Calculations on R-3m Bi4Se3 (0001) on a P21/c LaTaO4 (001) substrate with r²SCAN+rVV10 with HSE06 band edges (remark: this method failed a lab check: a barrier's change between two metals on one substrate) yield a φBn of 2.29 eV and a φBp of 2.71 eV.